Formula  System  Functional  Remark  Result
H-covered Ge(110)  reaction GaCl3(g) + H* → GaCl2* + HCl(g) (exchange with a surface group; the two bonds swap partners) at a surface Ge atom, 1.36 nm² cell  transition-state theory on ωB97M-V//r2SCAN+rVV10 with a CCSD(T) cluster correction  not checked against measurements  log₁₀ of the rate of crossing the barrier from the gas, per free site, in s⁻¹, at p = 1 Torr and T = 300 °C -6.5; log₁₀ of the rate of crossing the barrier from the gas, per free site, in s⁻¹, at p = 1 Torr and T = 400 °C -5.1; log₁₀ of the rate of crossing the barrier from the gas, per free site, in s⁻¹, at p = 1 Torr and T = 500 °C -4.2; log10 k (s⁻¹) for barrier crossing from the adsorbed state, 300 °C -0.2; log10 k (s⁻¹) for barrier crossing from the adsorbed state, 400 °C 1.8; log10 k (s⁻¹) for barrier crossing from the adsorbed state, 500 °C 3.3
α-SiO₂ (cristobalite) (101) functionalized with 4.9 NH₂ groups per nm²  etch step (*O)3SiF + H2O(g) → (*O)2SiF(OH) + *OH (H2O breaking the Si-O back bond), in-plane cell area of 1.63 nm²  transition-state theory on HSE06-D3(BJ)//r2SCAN+rVV10  r2SCAN+rVV10 missed its lab check on barriers; the surface is metastable, as it has a lower form  base-10 logarithm of the reaction rate in s⁻¹ per unoccupied site, starting from the gaseous reactant at 1 Torr and 25 °C -14.6; base-10 logarithm of the reaction rate in s⁻¹ per unoccupied site, starting from the gaseous reactant at 1 Torr and 250 °C -7.7; base-10 logarithm of the reaction rate in s⁻¹ per unoccupied site, starting from the gaseous reactant at 1 Torr and 600 °C -4.0; log₁₀ of the surface reaction rate constant k (s⁻¹) from the adsorbed state at 25 °C -11.6; log₁₀ of the surface reaction rate constant k (s⁻¹) from the adsorbed state at 250 °C -1.6; log₁₀ of the surface reaction rate constant k (s⁻¹) from the adsorbed state at 600 °C 3.6